Ge dangling bond (backed by three O) with As in place of the Ge near the interface of GeO2 on Ge(001), 3.6 angstroms inside the GeO2 (amorphous) from interface 2 by HISS (remark: one site in one model; shallow levels aren't counted) -> most stable charge state over the full Ge bandgap 0.00 e